Simulation summary

1. Co at the Σ27(115)[11̄0] STGB in fcc Cu, substituting for Cu 2.0 Å from the boundary plane, one solute atom per 1.00 nm²: DFT-r2SCAN (remark: this method missed its lab check) segregation energy from a substitutional site in bulk Cu (negative if bound) 0.06 eV